When CaZn2O3 [Immm] is calculated with mBJ, the theoretical band gap is 3.02 eV. We ran SevenNet-0 (machine-learned potential) on trigonal NaLiCuF₆ [P3̄1c] and found that its bulk elastic modulus is 31 GPa. We ran WC on cubic Laves phase UAl₂ and found that its N(E) within ~0.2 eV of E_F is 1.732 states/eV per atom, its spin polarization P close to the Fermi level is 32.09 % and its largest atomic spin magnetic moment is 1.893 Bohr magnetons. When PbZn4Se5 [I-4m2] is calculated with PBEsol, the V/N is 25.0 Å3/atom. When tetragonal ordered Si₀.₅Sn₀.₅ [I4̄] (-0.8% biaxial strain in the (001) plane) is calculated with M05-2X, the theoretical direct band gap is 3.284 eV. When cubic SrTiO3 [Pm-3m] (+3% shear strain between [001] and [110]) is calculated with HSE06, the photon energy at which the absorption coefficient reaches 10 μm⁻¹ is 4.120 eV, the reflectivity at 589 nm is 14.44 %, the real part of the complex refractive index at 589 nm is 2.226, the optical constant k at λ = 589 nm is 0.000, the real part of the complex refractive index at 193 nm is 2.149 and the optical constant k at λ = 193 nm is 1.533. In the lab, unstrained SrTiO3 (Pm-3m) shows a refractive index of 2.49 (average index, visible). We ran rVV10 on triclinic C₃₀H₁₅IN₉ [P1] (at 1 GPa) and found that its largest atomic spin magnetic moment is 0.012 Bohr magnetons. When orthorhombic Hf₂FeSi [Pmmn] is calculated with HSE06 (remark: doubtful), the energy difference ΔE with respect to the Cmcm phase is 11.35 meV atom⁻¹. We ran PBEsol on NbAsO5 [P4/nmm] (remark: without LO-TO splitting) and found that its highest-frequency Γ mode without LO–TO splitting is 983 1/cm. We ran AM05 on tetragonal YMnTiSn₂ [I4̄m2] (remark: doubtful) and found that its N(E) within ~0.2 eV of E_F is 0.670 states/eV per atom, its spin polarization P close to the Fermi level is -10.05 % and its largest atomic spin magnetic moment is 2.663 Bohr magnetons. When triclinic Li₂AlGaSSe₃ [P1] is calculated with r2SCAN, the conduction-band effective mass is 0.34 m0. We ran PBEsol on rhombohedral Ag₂Cu₅ [R3̄m] and found that its N(E) within ~0.2 eV of E_F is 0.290 states/eV per atom, its G_Hill is 44.61 GPa, its polycrystalline Young's modulus (Hill) is 121.5 GPa, its energy difference ΔE with respect to the I4/mmm phase is 42.11 meV atom⁻¹, its Poisson's ratio (Voigt–Reuss–Hill average) is 0.362 and its longitudinal wave velocity of the polycrystalline aggregate is 4.614 km/s. When rhombohedral K₅CuAs₂ [R3̄m] is calculated with HSE06, the theoretical density is 2.703 g/cm3, the mean nearest-neighbour distance is 3.019 Å, the lattice parameter a is 5.712 Å, the lattice parameter c is 26.67 Å and the average As-site bond length (first coordination sphere) is 2.330 Å. We ran HSE06 on tetragonal CsRbK₂Sr₄Bi₄ [I4mm] (+1.6% biaxial strain in the (001) plane, other dimensions held) and found that its conduction-band effective mass is 0.17 m0. We ran HISS on tetragonal Li₁₀SiP₂Se₁₂ [P4₂mc] (+0.5% uniaxial strain along [100]) and found that its theoretical direct band gap is 2.989 eV. When InGaAl3P5 [R3m] (+2.4% biaxial strain in the (0001) plane) is calculated with PET-MAD-S 1.6 (machine-learned potential), the E_strained − E_unstrained is 12.58 meV atom⁻¹ and the avg. in-plane stress (+ = tension) is 3.778 GPa. When cubic CrRh₃ [Pm3̄m] (+1.2% uniaxial strain along [111]) is calculated with LDA, the net spin moment is 0.30 μB/atom. We ran r2SCAN on tetragonal AgCd₂AlS₄ [I4̄2m] and found that its conduction-band effective mass is 0.20 m0. We ran r2SCAN on hexagonal Ba₂Cu₂PAs [P6̄m2] (+3% biaxial strain in the (10-10) plane) and found that its N(E) within ~0.2 eV of E_F is 0.129 states/eV per atom and its avg. in-plane stress (+ = tension) is 3.319 GPa. When CoNi2Ga [P4/mmm] is calculated with PBEsol, the local orbital moment on the most magnetic species is 0.085 Bohr magnetons. When monoclinic HfZr₂S₃Te₃ [Cm] (at 3 GPa) is calculated with rev-vdW-DF2, the V/N is 24.3 Å3/atom. We ran WC on tetragonal ZrIr₆Al [P4/mmm] (+2% uniaxial strain along [001]) and found that its N(E) within ~0.2 eV of E_F is 0.882 states/eV per atom. When rhombohedral LaInH₆ [R3̄m] is calculated with PBEsol (remark: doubtful: the cell is unstable against strain in DFT), the elastic stiffness c11 is 87.33 GPa, the elastic stiffness c12 is 65.41 GPa, the elastic stiffness c13 is 32.48 GPa, the elastic stiffness c33 is 80.48 GPa and the elastic stiffness c44 is 11.53 GPa. When SrPdFeAs2 [F222] is calculated with PBEsol, the net spin moment is 0.00 μB/atom. We ran PET-OMat-S (machine-learned potential) on Hf2MnCo3 [R-3m] and found that its elastic stiffness c44 is 56.76 GPa, its Poisson's ratio (Voigt–Reuss–Hill average) is 0.315, its longitudinal wave velocity of the polycrystalline aggregate is 4.654 km/s, its polycrystalline transverse sound velocity is 2.421 km/s and its elastic Debye temperature θ_D is 336.9 K. When dolomite CaMgC₂O₆ (-0.8% uniaxial strain along [11-20]) is calculated with DD-r2SCANH, the theoretical band gap is 9.75 eV. We ran MACE-MPA-0 (machine-learned potential) on full-Heusler YPd₂Sb and found that its bulk elastic modulus is 96 GPa. When rhombohedral B₇Bi₃As₂Sb₂ [R3m] is calculated with r2SCAN, the theoretical density is 7.260 g/cm3, the mean nearest-neighbour distance is 2.209 Å, the lattice parameter a is 3.699 Å, the lattice parameter c is 63.47 Å and the ⟨d_NN⟩ (Bi site, 4-fold coordination) is 2.320 Å. When cubic SnSTe [F4̄3m] is calculated with r2SCAN, the N(E) within ~0.4 eV of E_F is 0.269 states/eV per atom, the G_Hill is 17.53 GPa, the polycrystalline Young's modulus (Hill) is 45.10 GPa, the elastic stiffness c11 is 54.26 GPa, the elastic stiffness c12 is 25.69 GPa and the elastic stiffness c44 is 20.10 GPa. When BaLa2FeS5 [I4/mcm] (no spin) is calculated with r2SCAN, the theoretical band gap is 0.00 eV. We ran PBEsol on trigonal Hf₂Ni₃Si₄ [P3̄m1] and found that its N(E) within ~0.2 eV of E_F is 0.362 states/eV per atom. When kyanite (Al2SiO5) [P-1] (-2.4% uniaxial strain along [100]) is calculated with rigid-ion Morse (force field), the E_strained − E_unstrained is 5.362 meV atom⁻¹ and the uniaxial stress (+ tensile, − compressive) is -8.053 GPa.